Calculated properties

At the r2SCAN meta-GGA level, trigonal barium scandium zirconium oxide (Ba3ScZr2O9) (P-3m1, #164) shows a bulk modulus B of 148 GPa.
At the r2SCAN meta-GGA level, LiAuCl4 (C2/c) shows a bulk modulus B of 10 GPa.
At the r2SCAN meta-GGA level, tetragonal Mg-Ti-Rh compound MgTi2Rh3 (P4/mmm, #123) shows a bulk modulus B of 160 GPa.
At the r2SCAN meta-GGA level, Na2NpGeO6 (P42/m) shows a bulk modulus B of 67 GPa.
At the r²SCAN+U level, Zn3Fe4Mo6O24 (P-1) shows a bulk modulus B of 56 GPa.
At the r2SCAN meta-GGA level, rhombohedral lanthanum chromium sulfide (LaCr6S8) (R-3, #148) shows a bulk modulus B of 67 GPa.
According to r2SCAN meta-GGA, monoclinic yttrium nickel carbide (Y4Ni3C5) (C2/m, #12) has a bulk modulus B of 118 GPa.
At the r2SCAN meta-GGA level, hexagonal La-Mg-Zn compound LaMgZn4 (P6/mmm, #191) shows a bulk modulus B of 68 GPa.
At the r2SCAN meta-GGA level, BaTiTeO6 (P-31c) shows a bulk modulus B of 97 GPa.
According to r2SCAN meta-GGA, tetragonal praseodymium cobalt antimonide (PrCoSb2) (P4/nmm, #129) has a bulk modulus B of 73 GPa.
At the r²SCAN+rVV10 level, triclinic C11H10BrN3O (P-1, #2) shows a bulk modulus B of 14 GPa.
According to r²SCAN+U, trigonal NdCrTeO6 (P-31c, #163) has a bulk modulus B of 154 GPa.
According to r2SCAN meta-GGA, La4MgAg3 (Pmmm) has a bulk modulus B of 48 GPa.
At the r2SCAN meta-GGA level, tetragonal Fe-Ir-Pt compound Fe2IrPt (I4/mmm, #139) shows a bulk modulus B of 234 GPa.
At the r2SCAN meta-GGA level, Mg5Ag (Cm) shows a bulk modulus B of 46 GPa.
At the r2SCAN meta-GGA level, tetragonal K-Sn compound KSn (I41/acd, #142) shows a bulk modulus B of 14 GPa.
At the r2SCAN meta-GGA level, monoclinic Cu2SiS3 shows a bulk modulus B of 87 GPa.
At the r2SCAN meta-GGA level, orthorhombic Y-Co-Ni compound Y2CoNi (Amm2, #38) shows a bulk modulus B of 68 GPa.
According to r2SCAN meta-GGA, tetragonal Mg-In-Al compound Mg9InAl2 (P4/mmm, #123) has a bulk modulus B of 47 GPa.
According to r2SCAN meta-GGA, rhombohedral Pd-Au-Sn compound PdAu2Sn4 (R-3m, #166) has a bulk modulus B of 85 GPa.
According to r2SCAN meta-GGA, tetragonal Y-Ir-Pd-Ga compound Y2IrPd3Ga4 (P-4m2, #115) has a bulk modulus B of 128 GPa.
According to r2SCAN meta-GGA, monoclinic Mg-Pd-In compound Mg4Pd2In3 (C2/m, #12) has a bulk modulus B of 66 GPa.
At the r2SCAN meta-GGA level, Rh2InGa (P4/mmm) shows a bulk modulus B of 188 GPa.
According to r2SCAN meta-GGA, tetragonal Rh-Sn compound Rh5Sn7 (I4mm, #107) has a bulk modulus B of 132 GPa.
At the r2SCAN meta-GGA level, tetragonal Cr-Ag-Au compound CrAgAu6 (P4/mmm, #123) shows a bulk modulus B of 139 GPa.
According to r2SCAN meta-GGA, tetragonal ordered Mn2FeGe0.5Si0.5 (P-4m2, #115) has a bulk modulus B of 114 GPa.
According to r2SCAN meta-GGA, Ti5Al2C3 (R-3m) has a bulk modulus B of 159 GPa.
According to r2SCAN meta-GGA, tetragonal Sc-Ag-In compound Sc2Ag2In (P4/mbm, #127) has a bulk modulus B of 85 GPa.
At the r²SCAN+U+rVV10 level, cubic potassium hexachloromanganate(II) (Im-3m, #229) shows a bulk modulus B of 16 GPa.
At the r²SCAN+rVV10 level, triclinic C20H18CdN2O10 (P-1, #2) shows a bulk modulus B of 21 GPa.
According to r2SCAN meta-GGA, LaRh3Al2 (P6/mmm) has a bulk modulus B of 146 GPa.
At the r2SCAN meta-GGA level, CaNiCu4 (P-6m2) shows a bulk modulus B of 113 GPa.